## adsorbate-free Mo (110) facet, surface Mo atom (bonded to 10 Mo, and to Br of the adsorbate; level with the adsorbate-free surface's top heavy atom; one of 3 alike) beside adsorbed atomic Br, coverage 0.89 × 10¹⁴ cm⁻²
PBEsol ΔSCF on r2SCAN+rVV10 geometries results
Mo 3d5/2 binding energy (referenced to the Fermi level, calibrated to one measured line): 227.71 eV
Mo 3d5/2 binding energy shift relative to the substrate peak: -0.19 eV